Computed values

| compound | system | functional | remark | O 1s binding energy shift in the initial-state approximation, relative to the O mean in the pristine film [eV] | initial-state oxygen 1s core-electron binding energy minus that of the same atom without the defect [eV] |
|---|---|---|---|---|---|
| a-InZnO (In:Zn = 1:5) | O atom (bonded to 1 In and 3 Zn; 3.50 Å from the defect) at an O vacancy holding one H (charge -1; as H on metal; the missing O was bonded to 3 In; nearest metals In at 2.1 Å, In at 2.1 Å, In at 2.3 Å, In at 3.5 Å and Zn at 3.5 Å) | r2SCAN meta-GGA | not checked against measurements; a learned potential made the glass; it may ionize in a larger cell; metals trap two of the electrons, and in HSE06 such forms are almost never as stable as charge +1; without the cell's charged background, about 0.2 eV higher per unit of positive charge; with the core hole its sign may differ | 0.29 | -0.02 |